Simulation summary

bare tungsten(110) versus amorphous SiO₂, OH coverage 4.1 nm⁻², initial uptake of HfI4 after the inhibitor butanal (100 Pa; a full layer wherever it stays), precursor pressure of 10 Pa
functional: transition-state theory on rev-vdW-DF2//r2SCAN+rVV10 (no better than guessing on published processes)
remark: this method missed its lab check on sticking probabilities; first steps on ideal surfaces, not a film's selectivity; one patch of a glass that a learned potential made; the limits are for a further step that takes 1 s or no time; the reference surface relaxed to a lower form; the slab has a lower form; this approach missed its lab check on selectivity; uptake on W(110) is rough
lower limit of log10 r_uptake(W(110)) − log10 r_uptake(SiO₂) at 150 °C: -26.6
lower limit of log10 r_uptake(W(110)) − log10 r_uptake(SiO₂) at 250 °C: -23.8
lower limit of log10 r_uptake(W(110)) − log10 r_uptake(SiO₂) at 350 °C: -22.7
upper limit of the common logarithm of the uptake rate on W(110) divided by that on SiO₂, 150 °C: -8.5
upper limit of the common logarithm of the uptake rate on W(110) divided by that on SiO₂, 250 °C: -7.9
upper limit of the common logarithm of the uptake rate on W(110) divided by that on SiO₂, 350 °C: -7.4